Formula & Space group & System & Functional & Remark & Result \\
\hline
MgZn7Se8 & F-43m & Nb on Zn's site, an ordered alloy, on the 4b site with 4 Se neighbours at a mean 2.47 Å & hybrid DFT (HSE06) & - & Nb–Se nearest-neighbour bond length for charge +3 2.41 Å; displacement of Nb from the lattice site in charge state +3 0.04 Å; Nb–Se nearest-neighbour bond length for charge +2 2.49 Å; displacement of Nb from the lattice site in charge state +2 0.04 Å; Nb–Se nearest-neighbour bond length for charge +1 2.55 Å; displacement of Nb from the lattice site in charge state +1 0.03 Å \\
surface reaction AlH(CH3)2(ads) + RuCl4(ads) → AlH(CH3)2Cl(ads) + RuCl3(ads) on Al/Ru-terminated RuAl(110) & - & - & rev-vdW-DF2 & close to its periodic image, so may depend on the cell's size; the barrier may be too low, as DFT didn't follow the whole path & d$_{TS}$(Ru-Cl), breaking bond 3.57 Å; transition-state Al–Cl distance for the bond being formed 3.00 Å; magnitude of the TS imaginary frequency with the slab atoms held fixed 66 cm^-1; net Bader charge of the adsorbate at the transition state -1.67 e; ZPE correction to E$_{a}$,fwd 0.00 eV \\
tetragonal IrO$_{2}$ & P4$_{2}$/mnm & Zn diffusing by the vacancy mechanism, on Ir's site, paired with a vacancy of Ir & DFT (r2SCAN) & not checked against measurements; a structure wasn't relaxed in its final electronic state; activation energies built on it missed their lab check & diffusion barrier along [1$\bar{1}$0] 4.24 eV; upper bound on the migration barrier within the (110) plane 4.83 eV; upper bound on the migration barrier for three-dimensional diffusion 5.09 eV; E$_{saddle}$,max (solute hops) − E$_{min}$ (solute–vacancy pair) 2.20 eV \\
reaction SiH$_{4}$* + Cl* → SiH$_{3}$* + HCl* on Si-terminated NiSi$_{2}$(111) precovered with 9.5 Cl per nm² & - & 1.15 nm² cell & rev-vdW-DF2 & this method missed its lab check on clean surfaces' barriers; the surface itself rearranges; the layer rearranges into a higher form than its reference, and a lower one may exist; the barrier may be too high, as the path starts above the reactants' lowest state & activation energy of the reverse reaction from the separately adsorbed products 2.26 eV \\
gas-phase reaction Cu(P(CH3)3)Cp → Cu(P(CH3)3) + Cp & - & - & a collision-limit estimate on r²SCAN-D4//PBE0-D3(BJ) with Lindemann falloff & not checked against measurements & log10 of the upper limit to the rate constant in s⁻¹ at 300 °C in 100 Pa of N$_{2}$ -13.0 \\
amorphous InGaZnO$_{4}$ slab bearing 6.9 OH per square nanometer of surface & - & band of the bend of OH bonded to Ga and In (one mode per cell) at the reacting site before the step O-H* + O-Si(SiCl3)Cl2* → (O)2Si(SiCl3)Cl* + HCl (earlier: Si2Cl6 binds at O-H and loses Cl as HCl; SiCl3 = trichlorosilyl), 1.2 nm² cell & r²SCAN+rVV10 & such values missed their lab check in r2SCAN+rVV10; one small patch, and a learned potential made the glass & harmonic vibrational frequency 991 cm^-1; vibrational wavenumber in the harmonic approximation with hydrogen exchanged for deuterium 742 cm^-1 \\
ZrO$_{2}$ (polar orthorhombic, No. 29) doped with Si and Ce on 3.12% and 3.12% of the cation sites respectively & - & stress-free, one quasi-random Zr30SiCeO64 cell & DFT (r2SCAN) & not checked against measurements & direction-averaged optical permittivity 5.04 \\
polar orthorhombic (Pca21) Hf0.5Zr0.5O2 with Sr on 3.12% of the cation sites and Ta on 6.25% of the cation sites & - & stress-free, one quasi-random Zr15Hf14Ta2SrO64 cell & DFT (r2SCAN) & not checked against measurements & calculated E$_{gap}$ (counting any defect levels) 4.1 eV \\
Ga$_{2}$O$_{3}$ in the amorphous state & - & Ga atom (neighbours O at 1.82, 1.85, 1.85 and 1.91 Å; nearest metal Ga at 2.87 Å; 2.93 Å from the defect) at an O vacancy (charge +2; the missing O was bonded to 2 Ga; nearest metals Ga at 2.5 Å, Ga at 2.9 Å, Ga at 3.2 Å, Ga at 3.4 Å and Ga at 3.6 Å) & HSE06 on r²SCAN geometries & such values missed their lab check; a learned potential made the glass; includes a lasting rearrangement of the glass & nuclear quadrupole coupling constant C_Q of ⁷¹Ga 27.3 MHz; η (EFG) 0.77 \\
4H-SiC & - & Fe on the Si site, on the hexagonal site of Si, net spin 4 μB at charge 0 and 5 μB at charge -1 & HISS & such barriers missed their lab check, and real ones can be far lower & nonradiative hole capture barrier in the Marcus approximation, charge state -1 before capture 0.36 eV \\
trigonal SiO$_{2}$ & P3$_{1}$21 & cleavage fracture on (01$\bar{1}$1) planes, α-quartz structure, with a stepped cut in a cell of 7.31 × 9.83 Å at 110° & DFT (r2SCAN) & not checked against measurements; the slab may have begun to change phase, so it may depend on the thickness; the clean faces are a reconstruction, which may need heat to form; may depend on the slab's thickness; the indices depend on the axes' setting, which may be turned 180° about c from the usual one & Griffith work of fracture after relaxation (both fracture surfaces together, lowest-energy structure identified by r2SCAN) 2.29 J m⁻² \\
thermal ALD of tungsten on the (110) surface of W from bis(cyclopentadienyl)tungsten dihydride and then CH$_{3}$CH(CH$_{3}$)OH & - & doses: 10 Pa for 2 s then 100 Pa for 10 s, with 5 s purges & a mean-field microkinetic model on rev-vdW-DF2 (worse than guessing on published processes) & this model missed its lab check; the precursor already loosens a ligand as it lands; the model has no sink for the precursor's carbon, so any that stays limits growth; no growth of W, with solid C favoured; that may be false, as this functional puts deposition too far uphill & net W growth per cycle at 100 °C 0.00 atoms/nm²; net W growth per cycle at 200 °C 0.00 atoms/nm²; net W growth per cycle at 300 °C 0.00 atoms/nm²; net W growth per cycle at 400 °C 0.00 atoms/nm² \\
α-Al$_{2}$O$_{3}$ & - & As on the Al site, net spin 0 μB at charge 0 and 1 μB at charge -1 & DD-r²SCAN & - & mass-weighted lattice relaxation ΔQ between the 0 and -1 charge states 5.22 amu^½ Å; maximum ionic displacement between the 0 and -1 charge states 0.56 Å \\
formation of CHOH* and O* from HCOOH* on the Rh(111) slab with EtCp preadsorbed at a surface density of 1.9 nm⁻² & - & 1.57 nm² cell & RPBE//rev-vdW-DF2 & the reactant is unbound in this method, so this means little & E$_{a}$ from the adsorbed reactant 0.73 eV \\
zircon (ZrSiO$_{4}$) & - & P on the Si site, charge -2, spin 1/2, about C1 symmetry & PBEsol on HSE06 geometries & this charge is never the stable one & total spin population on the O atoms 0.37 electrons; total spin population on the P atoms 0.42 electrons; total spin population on the Si atoms 0.04 electrons; total spin population on the Zr atoms 0.17 electrons \\
hexagonal VN & P$\bar{6}$m2 & Fe diffusing by the vacancy mechanism, on N's site, paired with a vacancy of N & RPBE on r²SCAN geometries & the same calculation in r2SCAN missed its lab check; an upper bound & diffusion activation energy at constant vacancy concentration 1.77 eV \\